DFT results

BaSrTe2 [R-3m], +3% uniaxial strain along [11-20], other dimensions held by RS-DDH → theoretical lowest direct band-gap energy E_dir 3.295 eV
GaAlSb2 [P3m1, #156], -1% uniaxial strain along [0001] by M08-HX → theoretical lowest direct band-gap energy E_dir 3.097 eV
CsSbCl6 [R-3] by HISS → theoretical lowest direct band-gap energy E_dir 4.304 eV
SiBiSe3 [P-31m, #162], on the lattice of SiBiTe3 by HSE06+D3 → theoretical lowest direct band-gap energy E_dir 1.197 eV
VNIBr3 [P-1, #2], on the lattice of VNICl3 by r²SCANh → theoretical lowest direct band-gap energy E_dir 1.763 eV
CsAcSe2 [P6_3/mmc, #194], on the lattice of CsAcS2 by DFT (r2SCAN) → theoretical lowest direct band-gap energy E_dir 2.776 eV
Ge3As4 [P-43m] by hybrid DFT (HSE06) → theoretical lowest direct band-gap energy E_dir 0.754 eV
Hf2ZrSSe5 [Cm, #8], +2% biaxial strain in the (001) plane, other dimensions held by DD-r²SCANH → theoretical lowest direct band-gap energy E_dir 2.281 eV
Al4TeSeS2 [R3m], at 4 GPa by evGW0@PBEsol → theoretical lowest direct band-gap energy E_dir 2.196 eV
trigonal silver dicyanamide (AgC2N3), +4.5% shear strain between [0001] and [11-20] by r²SCAN+D4 → theoretical lowest direct band-gap energy E_dir 3.627 eV
tetragonal PbTiO3 [P4mm, #99] by HISS → theoretical lowest direct band-gap energy E_dir 4.511 eV
CaSbNO2 [Ima2, #46], on the lattice of SrSbNO2 by revPBE0 → theoretical lowest direct band-gap energy E_dir 2.362 eV
Pb5S3Se2 [C2/m] by hybrid DFT (HSE06) → theoretical lowest direct band-gap energy E_dir 0.840 eV
Sr2STe [R-3m, #166] by HLE16 → theoretical lowest direct band-gap energy E_dir 3.433 eV
CdHgZnSe3 [Cm] by hybrid DFT (HSE06) → theoretical lowest direct band-gap energy E_dir 1.081 eV
Zn2GeO4 [I-42d, #122] by mBJ → theoretical lowest direct band-gap energy E_dir 3.994 eV; vs observed: Zn2GeO4 (willemite, R-3): band gap 4.6 eV
Cs2AuCl [Cmcm, #63], -1.2% biaxial strain in the (001) plane by DD-r²SCANH → theoretical lowest direct band-gap energy E_dir 1.966 eV
K3Na6As2P [Immm, #71], +3% biaxial strain in the (010) plane, other dimensions held by hybrid DFT (HSE06) → theoretical lowest direct band-gap energy E_dir 1.030 eV, strain energy 7.110 meV atom⁻¹, direction-averaged in-plane stress σip (positive for tension) 1.446 GPa
Ga2S2Te [Cc, #9], +1.5% uniaxial strain along [100] by LMBJ → theoretical lowest direct band-gap energy E_dir 2.673 eV
hexagonal diamond Si [P6_3/mmc, #194], +1.5% biaxial strain in the (10-10) plane by hybrid DFT (HSE06) → theoretical lowest direct band-gap energy E_dir 1.648 eV; vs observed: unstrained Si (Fd-3m): smallest direct gap 3.4 eV (300 K)
GaAl2As2Sb [Imm2], +3.6% biaxial strain in the (010) plane by ωB97X → theoretical lowest direct band-gap energy E_dir 5.295 eV
AlBN2 [P-4m2, #115], +2.25% shear strain between [100] and [001] by PBEsol+D3(BJ) → theoretical lowest direct band-gap energy E_dir 2.930 eV
Cd2Zn3S2Te3 [R3m], +2.4% biaxial strain in the (0001) plane, other dimensions held by hybrid DFT (HSE06) → theoretical lowest direct band-gap energy E_dir 1.024 eV, strain energy 10.85 meV atom⁻¹, direction-averaged in-plane stress σip (positive for tension) 2.488 GPa
InGaSc2N4 [R3m] by MS0 → theoretical lowest direct band-gap energy E_dir 1.369 eV